Al2Na3F9 in R-3m by r²SCAN => net moment 0.00 μB/atom
RuAlO4 in P-42_1m by r²SCAN => net moment 0.00 μB/atom
Sc2SnF8 in P4/nmm by r2SCAN+rVV10 => net moment 0.00 μB/atom
NaLaSb2 in P-62m by r2SCAN+rVV10 => net moment 0.00 μB/atom
Ta3Co7B2 in R-3m by PBE => net moment 0.00 μB/atom
B-type holmia by PBE (remark: 4f moments left out) => net moment 0.00 μB/atom
Ir4RhCo2Fe in I4/mmm by r²SCAN => net moment 0.00 μB/atom
copper zinc tin selenide in I-42m by r²SCAN => net moment 0.00 μB/atom
FeWCl6 in Cm by r2SCAN+U+rVV10 => net moment 0.50 μB/atom
GaPd2 in I4/mmm by r²SCAN => net moment 0.00 μB/atom
calcium ferrite-type V2NaO4 by r2SCAN+U => net moment 0.43 μB/atom
BaZnSb2 in P4/nmm by r²SCAN => net moment 0.00 μB/atom